Ge(110) covered with hydrogen except at the reacting site, band of the bend of GeH bonded to two Ge (the higher in wavenumber of 2 such; one mode per cell) at the reacting site after the step GeH3* → GeH* + H2(g) (at two bonded surface atoms (Ge-GeH3 and Ge-H)), cell covering 1.4 square nanometres by r2SCAN+rVV10 (remark: not checked against measurements; the product may have lower forms) -> IR intensity per cell with the field normal to the surface 2.7 km/mol